(1,3-cyclohexadiene)(p-cymene)ruthenium adsorbed on a full inhibitor layer of aniline (bound by aniline → C6H6N* + ½ H2; 1.9 per nm²), less one molecule per cell, on clean (0001) surface of ruthenium (1.57 nm² cell) was studied in rev-vdW-DF2//r2SCAN+rVV10 (remark: not checked against measurements; crowded by its periodic images), where its adsorption energy for molecular (undissociated) adsorption, negative if favorable equals -2.13 eV.

WF6 adsorbed on amorphous Si3N4 with 4.3 NH2 and 4.3 NH per nm² (1.16 nm² cell) was studied in optB88-vdW//r2SCAN+rVV10 (remark: not checked against measurements; one patch of a glass that a learned potential made; the adsorbed molecule has a nearly broken bond; the slab has a lower form), where its adsorption energy for molecular (undissociated) adsorption, negative if favorable equals -1.21 eV.

Tricarbonyl(1,3-cyclohexadiene)ruthenium adsorbed on a full inhibitor layer of acetic acid (bound by AcOH + OH* → C2H3O2* + H2O; 3.4 per nm²), less one molecule per cell, on a-SiO2 (4.1 OH/nm²) (1.45 nm² cell) was studied in rev-vdW-DF2//r2SCAN+rVV10 (remark: not checked against measurements; one patch of a glass that a learned potential made; the slab has a lower form), where its adsorption energy for molecular (undissociated) adsorption, negative if favorable equals -0.57 eV.

Within r2SCAN+rVV10, triethylaluminium adsorbed on a full inhibitor layer of (dimethylamino)trimethylsilane (bound by SiMe3(NMe2) → SiC5H14N* + ½ H2; 2.0 per nm²), less one molecule per cell, on clean (110) surface of tungsten (1.48 nm² cell) (remark: not checked against measurements) is found to have an adsorption energy for molecular (undissociated) adsorption, negative if favorable of -2.61 eV.